According to DFT (r2SCAN), tetragonal ScAu<sub>8</sub>Zn<sub>4</sub> (space group I4/mmm) has a density of states at the Fermi energy including spin-orbit interaction of 0.33 per eV per atom.
At the DFT (r2SCAN) level, Ca2YCu (space group P4mm) shows a mean Bader charge on calcium atoms of 0.96 e, a mean Bader charge on yttrium atoms of 0.14 e and a mean Bader charge on copper atoms of -2.06 e.
At the r2SCAN + spin-orbit coupling level, monoclinic Cu<sub>2</sub>In<sub>2</sub>Hf<sub>3</sub>Se<sub>8</sub> (space group C2/m) shows a valence-band spin splitting of 0.00 meV, a VB spin-splitting coefficient α of 0.00 eV Å, an energy separation of the spin-split conduction bands of 0.00 meV and a conduction-band spin-splitting coefficient α of 0.00 eV Å.
According to DFT (r2SCAN), rhombohedral Pd<sub>4</sub>Al<sub>3</sub>Ge (space group R3) has a magnitude of the Ge quadrupole coupling constant of 25.7 MHz and a Ge NQR frequency ν<sub>NQR</sub> (highest line) of 4.29 MHz.
According to r2SCAN+U+rVV10 shifted to the HSE06 gap, rhombohedral CsTl<sub>2</sub>VCl<sub>6</sub> (space group R-3) has a lowest photon energy with direct absorption coefficient α<sub>dir</sub> ≥ 1 μm⁻¹ of 3.65 eV, a calculated onset–gap separation (E<sub>onset</sub> − E<sub>gap</sub>) of 0.80 eV, a lowest photon energy with direct absorption coefficient α<sub>dir</sub> ≥ 10 μm⁻¹ of 3.79 eV, a direct contribution to the absorption coefficient at 589 nm of 0.00 per μm and an ideal solar cell efficiency for a 0.5 μm thick absorber with direct absorption only of 1.6 %.
At the DFT (r2SCAN) level, rhombohedral YPd<sub>2</sub>Ga (space group R-3m) shows a nearest-neighbour Pd–Ga distance of 2.62 angstrom and a nearest-neighbour Y–Pd distance of 2.89 angstrom.
According to r2SCAN+U, CsCeF4 (space group Pnma) has a nearest-neighbour Ce–F distance of 2.31 angstrom and a nearest-neighbour Cs–F distance of 2.86 angstrom.
According to r2SCAN+rVV10, orthorhombic BaYAgTe<sub>3</sub> (space group Cmcm) has a bandgap pressure coefficient α<sub>P</sub> of -52.5 meV/GPa, a calculated slope of E<sub>g</sub> versus the natural logarithm of volume of 2.12 eV, a calculated slope of the minimum direct gap vs. ln(V/V<sub>0</sub>) of 0.96 eV and an inverse volume compressibility of 40.4 GPa.
According to DFT (r2SCAN), tetragonal BaPt<sub>4</sub>Si<sub>4</sub> (space group I4/m) has a mean interband ε″ (800–2500 nm) of 14.
At the DFT (r2SCAN) level, trigonal RhPtSb<sub>2</sub> (space group P-3m1) (remark: metallic, and in good metals electrons carry most of the heat) shows an electronic contribution to the thermal conductivity at 300 K (Wiedemann–Franz law) of 35 W/m-K, a bulk-to-shear modulus ratio of 3.17, a longitudinal acoustic velocity of 4.32 km s⁻¹, a speed of sound (transverse waves) of 2.04 km s⁻¹, an average sound speed v<sub>avg</sub> of 2.29 km s⁻¹, a Debye temp. of 252 K and a κ<sub>L</sub>,min of 0.64 W/m-K.
At the DFT (r2SCAN) level, Cs3LiF4 (space group C2/m) shows an energy above the hull (EAH) of 12 meV/atom, a cohesive energy (E<sub>coh</sub>) of 3.82 eV per atom and a calculated density of 4.50 g/cc.
According to DFT (r2SCAN), monoclinic Ba<sub>2</sub>Pt<sub>3</sub>IrO<sub>12</sub> (space group C2/m) has a magnetisation μ<sub>0M</sub> of 0.062 T and a spin polarization at the Fermi level of 16 %.
At the DFT (r2SCAN) level, monoclinic Na<sub>2</sub>AmS<sub>3</sub> (space group C2/m) shows a nearest-neighbour Am–S distance of 2.70 angstrom and a nearest-neighbour Na–S distance of 2.81 angstrom.
According to DFT (r2SCAN), monoclinic Nb<sub>2</sub>CuP (space group P2<sub>1</sub>/m) has a ratio of absorption cross-section to particle volume for a small sphere suspended in water at wavelengths of 400 to 700 nm of 12 μm²/μm³ and a ratio of absorption cross-section to particle volume for a small sphere suspended in water at wavelengths of 700 to 1350 nm of 4.5 μm²/μm³.
According to DFT (r2SCAN), orthorhombic La<sub>3</sub>ScIn<sub>2</sub> (space group Cmmm) has a net magnetic moment μ of 0.00 μ_B/atom.
At the DFT (r2SCAN) level, rhombohedral Mo<sub>6</sub>SbS<sub>8</sub> (space group R-3) shows a 11 component of the elastic stiffness tensor in Voigt notation of 108 GPa, a 12 component of the elastic stiffness tensor in Voigt notation of 56.4 GPa, a 13 component of the elastic stiffness tensor in Voigt notation of 59.7 GPa, a 33 component of the elastic stiffness tensor in Voigt notation of 237 GPa, a 44 component of the elastic stiffness tensor in Voigt notation of 40.9 GPa and a 14 component of the elastic stiffness tensor in Voigt notation of 17.1 GPa.
According to DFT (r2SCAN), rhombohedral MgReF<sub>6</sub> (space group R-3) has a magnetisation μ<sub>0M</sub> of 0.33 T.
At the DFT (r2SCAN) level, tetragonal Sr<sub>2</sub>Au<sub>4</sub>Ga<sub>3</sub>Bi (space group P-4m2) shows an unscreened Drude plasma frequency ħω_p of 4.87 eV, a minimum Drude plasma frequency over polarization directions of 3.46 eV, a lowest bulk plasmon energy of 12.02 eV, a plasmonic figure of merit −ε′/ε″ at 633 nm of 0.51, a solar absorptance of an opaque sample of 33 % and a visible light transmittance of a 10 nm film of 32 %.
According to r2SCAN+rVV10, orthorhombic CsZnNpSe<sub>3</sub> (space group Cmcm) has an electron density-of-states effective mass of 0.69 m0, a 300 K effective density of conduction-band states N<sub>C</sub> of 1.5e+19 cm⁻³, a ΔE to next CB (same spin) of 0.20 eV, an opposite-spin CB edge relative to the overall CB minimum of 0.15 eV, a m<sub>h</sub> of 0.89 m0 and a m*<sub>DOS</sub>,h of 2.2 m0.
According to r2SCAN+U, triclinic Rb<sub>7</sub>GdFe<sub>6</sub>O<sub>2</sub>(PO<sub>4</sub>)<sub>8</sub> (space group P-1) has an average volume per atom of 14.8 A^3/atom.
At the DFT (r2SCAN) level, Ba2Pt5Cu5 (space group Pmmm) shows a perceptual lightness L* of 81, an a* of 0.00, a CIELAB yellow-blue coordinate b* of 2 and a metric chroma C*<sub>ab</sub> of 2.
According to DFT (r2SCAN), LaAu4As (space group F-43m) has a density of states at the Fermi energy including spin-orbit interaction of 0.06 per eV per atom.
According to hybrid DFT (HSE06), rhombohedral BaCa<sub>2</sub>(PO<sub>4</sub>)<sub>2</sub> (space group R-3) has a calculated band gap of 7.54 eV.
According to DFT (r2SCAN), orthorhombic PrPdSn (space group Pnma) has a mean Bader charge on praseodymium atoms of 1.52 e, a mean Bader charge on palladium atoms of -1.09 e and a mean Bader charge on tin atoms of -0.43 e.